Simulation summary

When AlTb2 (space group No. 62) is calculated with r2SCAN, the single-crystal elastic constant C11 is 92.5 GPa, the single-crystal elastic constant C12 is 29.1 GPa, the single-crystal elastic constant C13 is 33.9 GPa, the single-crystal elastic constant C22 is 99.7 GPa, the single-crystal elastic constant C23 is 52.2 GPa and the single-crystal elastic constant C33 is 87.1 GPa.

We ran r2SCAN on Sc3CuSe (space group C2/m) and found that its bare plasma frequency ω_pl is 1.72 eV, its RMS Fermi velocity is 2.19 ×10⁵ m/s, its ρ_0 × λ is 38.8 ×10⁻¹⁶ Ω m², its plasma frequency along the direction where it is lowest is 1.16 eV, its largest principal value of ω_p is 2.42 eV and its ρ_0λ along the best axis is 21.1 ×10⁻¹⁶ Ω m².

We ran r2SCAN on B2 ScCu (space group Pm-3m) (remark: metallic, and in good metals electrons carry most of the heat) and found that its electronic contribution to the thermal conductivity at 300 K (Wiedemann–Franz law) is 31 W/mK, its B/G ratio is 2.16, its longitudinal acoustic velocity is 5.41 km/s, its shear wave velocity is 2.90 km/s, its Debye velocity is 3.23 km/s, its Debye temperature is 375 K and its κ_ph,min is 0.94 W/mK.

When Cs2CeSe2I2 (space group I4/mmm) is calculated with r2SCAN+rVV10, the ab-plane hole mass is 0.38 m₀.

We ran r2SCAN on In5FeCa (space group No. 123) and found that its bare plasma frequency ω_pl is 3.41 eV, its RMS Fermi velocity is 4.90 ×10⁵ m/s, its ρ_0 × λ is 22.5 ×10⁻¹⁶ Ω m², its plasma frequency along the direction where it is lowest is 3.11 eV, its largest principal value of ω_p is 3.93 eV and its ρ_0λ along the best axis is 17.3 ×10⁻¹⁶ Ω m².

When ZrCo5B2 (space group Immm) is calculated with r2SCAN, the mean Zr Bader volume is 12.7 Å³, the mean Co Bader volume is 10.8 Å³ and the mean B Bader volume is 8.9 Å³.

We ran r2SCAN on KMg3AlSi3O12H2 (space group No. 1) and found that its electron density-of-states effective mass is 0.55 m₀, its effective conduction band density of states (300 K) is 1e+19 per cm³, its energy separation to the next conduction band is 1.67 eV, its hole effective mass m_p* is 6.1 m₀, its hole density-of-states effective mass is 8.8 m₀ and its effective DOS N_v (T = 300 K) is 6.6e+20 per cm³.

We ran r2SCAN+rVV10 on C12H12CuN8 (space group No. 2) and found that its local magnetic moment on Cu is 0.59 μ_B.

We ran r2SCAN on Al3Ir4Ti (space group No. 139) and found that its Ti 3d orbital occupancy per atom is 2.8, its DOS-weighted average of E − E_F over occupied Ti 3d states is -3.47 eV, its Ir 5d orbital occupancy per atom is 8.1, its DOS-weighted average of E − E_F over occupied Ir 5d states is -3.69 eV, its Al 3p orbital occupancy per atom is 2.2 and its DOS-weighted average of E − E_F over occupied Al 3p states is -5.03 eV.

When Zn4RhMn (space group No. 71) is calculated with r2SCAN, the single-crystal elastic constant C11 is 247 GPa, the single-crystal elastic constant C12 is 64.6 GPa, the single-crystal elastic constant C13 is 96.8 GPa, the single-crystal elastic constant C22 is 272 GPa, the single-crystal elastic constant C23 is 52.2 GPa and the single-crystal elastic constant C33 is 245 GPa.

When C2H20CuLi2N6O22P6 (space group No. 2) is calculated with r2SCAN+U+rVV10, the electric field gradient V_zz at Li is 0.093 ×10²¹ V/m², the electric field gradient asymmetry η at the lithium nucleus is 0.82, the absolute value of eQV_zz/h at the lithium nucleus is 0.090 MHz, the Li NQR frequency ν_NQR (highest line) is 0.050 MHz, the electric field gradient V_zz at Cu is -22.6 ×10²¹ V/m² and the electric field gradient asymmetry η at the copper nucleus is 0.91.

When Ag4Mg6La (space group No. 187) is calculated with r2SCAN, the imaginary part of the interband dielectric function at 0.5 eV is 110, the imaginary part of the interband dielectric function at 0.75 eV is 59, the imaginary part of the interband dielectric function at 1 eV is 32, the imaginary part of the interband dielectric function at 1.25 eV is 25, the imaginary part of the interband dielectric function at 1.5 eV is 19 and the imaginary part of the interband dielectric function at 2 eV is 10.

When Mo2YBa3O9 (space group No. 8) is calculated with r2SCAN+U, the splitting between the top valence band and the next same-spin band is 0.09 eV.

When Pb4O9P2 (space group No. 14) is calculated with r2SCAN, the bulk modulus B is 33 GPa.

We ran r2SCAN on MgSrF4 (space group No. 36) and found that its bulk modulus B is 74 GPa.

When PSeCl (space group No. 12) is calculated with r2SCAN+rVV10, the m_e* along b is 0.13 m₀, the m_e* at 7° from c is 1.1 m₀ and the effective mass of electrons at an angle of 7° to the normal of the (100) plane is 4.9 m₀.

When LaAgZn11 (space group C2/m) is calculated with r2SCAN, the bare plasma frequency ω_pl is 5.24 eV, the RMS Fermi velocity is 8.51 ×10⁵ m/s, the ρ_0 × λ is 16.1 ×10⁻¹⁶ Ω m², the plasma frequency along the direction where it is lowest is 4.41 eV, the largest principal value of ω_p is 6.36 eV and the ρ_0λ along the best axis is 11.9 ×10⁻¹⁶ Ω m².

When InSc6S4 (space group No. 63) is calculated with r2SCAN, the volume is 19.5 Å³ per atom.

When C4H10AuO2PSe2 (space group Iba2) is calculated with r2SCAN+rVV10, the effective mass of electrons along the crystallographic c axis is 2.5 m₀ and the electron mass parallel to the a-axis is 5.5 m₀.

We ran r2SCAN on PdCeGeH (space group No. 129) and found that its bare plasma frequency ω_pl is 3.32 eV, its RMS Fermi velocity is 3.53 ×10⁵ m/s, its ρ_0 × λ is 17.0 ×10⁻¹⁶ Ω m², its plasma frequency along the direction where it is lowest is 2.54 eV, its largest principal value of ω_p is 3.66 eV and its ρ_0λ along the best axis is 14.0 ×10⁻¹⁶ Ω m².

When RhGaCuO4 (space group No. 91) is calculated with r2SCAN+U, the E_above_hull is 25 meV/atom and the density is 6.75 g/cm^3.

When C24H32CdN4O14S2 (space group P-1) is calculated with r2SCAN+rVV10, the single-crystal elastic constant C24 is -19.6 GPa, the single-crystal elastic constant C25 is 7.3 GPa, the single-crystal elastic constant C26 is -17.9 GPa, the single-crystal elastic constant C34 is -7.2 GPa, the single-crystal elastic constant C35 is 3.4 GPa and the single-crystal elastic constant C36 is -4.6 GPa.

When Sc4ZnN2S (space group No. 187) is calculated with r2SCAN, the imaginary part of the interband dielectric function at 0.5 eV is 24, the imaginary part of the interband dielectric function at 0.75 eV is 43, the imaginary part of the interband dielectric function at 1 eV is 30, the imaginary part of the interband dielectric function at 1.25 eV is 9.3, the imaginary part of the interband dielectric function at 1.5 eV is 7.4 and the imaginary part of the interband dielectric function at 2 eV is 7.0.

When Ba3FeRu2O9 (space group P63mc) is calculated with r2SCAN+U, the magnetic moment is 0.00 μB/atom.